Computed values

| crystal | system | functional | remark | total electron-impact ionization cross section at the peak [Å²] | electron energy at the peak of the ionisation cross section [eV] |
|---|---|---|---|---|---|
| gaseous WO2F2 | name: difluorodioxotungsten | binary-encounter-Bethe (BEB) theory on G0W0 levels//ωB97X-D3(BJ) | not checked against measurements | 9.15 | 105 |